## Si(100)-(2×1) passivated with one H per dimer atom (two per dimer), etch step (*Ge)2(*SiH)SiF + HF(g) → (*Ge)2SiF2 + *SiH2 (HF breaking the Si-Si dimer bond; Ge in place of two of the site's Si neighbours), 1.18 nm² cell
RPBE//r2SCAN+rVV10 results
remark: r2SCAN+rVV10 missed its lab check on barriers
activation barrier (from the adsorbed state): 1.50 eV
transition-state energy (relative to the separated reactants): 1.43 eV
reverse barrier: 2.40 eV

## amorphous Si3N4 with 4.3 NH2 and 4.3 NH per nm², reaction NH2* + OctSH → C8H17S* + NH3 (OctSH = 1-octanethiol), 2.33 nm² cell
ωB97M-V//r2SCAN+rVV10 results
remark: r2SCAN+rVV10 missed its lab check on barriers; its edge-sharing tetrahedra may be unusually reactive; one patch of a glass that a learned potential made; the slab has a lower form
activation barrier (from the adsorbed state): 1.13 eV
transition-state energy (relative to the separated reactants): 0.05 eV

## hydroxylated α-cristobalite SiO2(101) with 4.9 single silanols per nm², reaction O-H* + O-AlCl2* → (O)2AlCl* + HCl (later ligand exchange; following O-H* + AlCl3 → O-AlCl2* + HCl; the grafted Al is bonded to one O and one OH of the surface), 1.63 nm² cell
rev-vdW-DF2//r2SCAN+rVV10 results
remark: r2SCAN+rVV10 missed its lab check on barriers; a lower path may exist
activation barrier: 1.17 eV
reverse barrier (from the adsorbed products): 0.02 eV
overall barrier (largest rise from any state to a later one, desorption included): 1.36 eV

## hydroxylated monoclinic HfO2(-111) surface with terminal and bridging OH densities of 2.3 and 2.3 nm⁻², respectively, reaction O-H* + (O)2Hf(NMe2)2* → (O)3Hf(NMe2)* + HNMe2 (later ligand exchange; following O-H* + Hf(NMe2)4 → O-Hf(NMe2)3* + HNMe2 and then O-H* + O-Hf(NMe2)3* → (O)2Hf(NMe2)2* + HNMe2; the grafted Hf is bonded to four O of the surface), 1.31 nm² cell
r2SCAN+rVV10 results
remark: this method missed its lab check on barriers; may be largely strain
activation barrier (from the start of the path): 0.74 eV
reverse barrier (from the adsorbed products): 0.56 eV
overall barrier (largest rise from any state to a later one, desorption included): 1.98 eV